First-principles data

Task: estimate the SevenNet-0 (machine-learned potential) result for Fe6SiGe (space group P4/mmm).
Answer: excess enthalpy over a mechanical mixture of Fm-3m Fe3Ge and Fm-3m Fe3Si -2.762 meV per atom

Task: estimate the r2SCAN-L result for a substitutional As impurity at the N site (site 3 of 4) in Ga2Al3N4P (space group R3m) (sublattice concentration 1/12) (remark: doubtful: it includes the strain energy of another functional's geometry).
Answer: ΔE_sub 2.35 eV

Task: estimate the PET-MAD-S 1.6 (machine-learned potential) result for ZrTi3Ge2 (space group I4mm).
Answer: bulk elastic modulus 107 GPa

Task: estimate the r2SCAN result for a substitutional Ag impurity at the Nb site in InNbO4 (space group P2/c) (sublattice concentration 1/4).
Answer: ΔE_sub 12.65 eV

Q: What does r2SCAN give for a substitutional Nb impurity at the Al site in AlB2 (space group P-3m1) (sublattice concentration 1/18)?
A: The ΔE_sub is -1.84 eV.

Q: What does PBEsol give for NbFe4B2 (space group Cmmm)?
A: The DOS within ~0.2 eV of EF is 0.852 states/eV per atom, the GH is 191.5 GPa, the modulus of elasticity (Hill average) is 477.0 GPa, the Hill-averaged Poisson ratio is 0.246, the polycrystalline longitudinal elastic wave velocity vl is 8.257 km s⁻¹ and the transverse sound velocity vt of the polycrystalline aggregate is 4.794 km s⁻¹.

Q: What does r2SCAN give for the (001) surface of MgHf5Ir6 (space group Immm) (19.6 Å thick film)?
A: The mean NN distance is 2.747 Å, the separation of the film's two opposite outermost atomic planes is 18.06 Å and the minimum atomic pair distance r_min is 2.620 Å.

Q: What does PBEsol give for Sr3Pd2Sn3 (space group C2/m) (remark: without LO-TO splitting)?
A: The ω_max(Γ) is 202 1/cm.

Q: What does PBEsol give for a neutral Pd-on-Pt antisite in HfPtPdCu (space group I-4m2) (32-atom cell)?
A: The DOS within ~0.4 eV of EF is 0.352 states/eV per atom.

Task: estimate the HSE06 result for Sr2Cd11C13N26 (space group P-1) (far configuration).
Answer: minimum Sr–Sr separation 5.331 Å

Task: estimate the r2SCAN-L result for a substitutional Nb impurity at the Zr site in HfZrO (space group P21/c) (sublattice concentration 1/8).
Answer: DOS within ~0.4 eV of EF 0.376 states/eV per atom

Task: estimate the LDA result for a substitutional Se impurity at the Br site (next to 2 Ca and 1 Mn) in a sheet of Ca2MnBr6 (sublattice concentration 1/18).
Answer: ionization energy 6.79 eV

Q: What does HSE06 give for TiSnO4 (space group I41md)?
A: The calculated bandgap is 3.46 eV.

Task: estimate the PBEsol result for a substitutional Ti impurity at the In site in In2Ga2PAs3 (space group Amm2) (sublattice concentration 1/8).
Answer: net magnetic moment of the simulation cell (spin only) 0.926 μ_B and highest spin magnetic moment among all atomic sites 0.664 μ_B

Q: What does PBEsol give for the (001) surface of TlHfSe2Cl (space group P21/m) (8.5 Å thick film)?
A: The electron affinity χ is 4.62 eV.

Q: What does r2SCAN give for Y3IrRhPtZn3 (space group P3)?
A: The DOS within ~0.4 eV of EF is 0.533 states/eV per atom.

Q: What does r2SCAN+D3(BJ)-ATM give for the (10-10) surface of Cu5In (space group P-62m) (11.9 Å film) (remark: doubtful)?
A: The DOS within ~0.2 eV of EF is 0.409 states/eV per atom.

Task: estimate the r2SCAN result for Ba2Sr2SeTe3 (space group Cmmm).
Answer: mass density 4.827 g/cc, mean NN distance 3.364 Å, lattice constant a 9.589 Å, unit-cell edge length b 13.66 Å, lattice constant c 4.787 Å and mean Ba–neighbor distance (6 nearest neighbors) 3.398 Å

Task: estimate the r2SCAN result for Mg4GaSn (space group P4/mmm).
Answer: calculated bandgap 0.00 eV

In experiments on RhAsS (phase not stated), the band gap is 1.2 eV.
Q: What does HISS give for RhAsS (space group Pca21)?
A: The calculated bandgap is 2.36 eV.

Task: estimate the PET-OMat-S (machine-learned potential) result for the (101) surface of Co3PdNi2 (space group P4/mmm) (9.8 Å thick film).
Answer: specific surface energy 2.09 J m⁻²

Q: What does r2SCAN give for the (001) surface of TmAu2 (space group I4/mmm) (9.0 Å thick film)?
A: The work function is 4.44 eV.

Task: estimate the r2SCAN result for the (101) surface of AcOBr (space group P4/nmm) (11.1 Å thick film).
Answer: electron affinity χ 0.79 eV

Task: estimate the HSE06 result for NbSi (space group P213).
Answer: calculated bandgap 0.00 eV